formula & symmetry & theory & average of the 6 shortest interatomic distances from the S site [Å] \\
\hline
ordered Hf2.5Zr0.5S & No. 5 & DFT-r2SCAN & 2.444 \\
Ca2AgBiS4 & No. 10 & DFT-r2SCAN & 2.842 \\